r2SCAN gives WZr₃Te₈ in P-6m2, hexagonal a density of states within about 0.4 eV of the Fermi level of 0.297 states/eV per atom.
B3LYP gives ordered In₀.₅Ga₀.₂₅Al₀.₂₅As in R3m, rhombohedral a calculated smallest direct gap of 0.925 eV.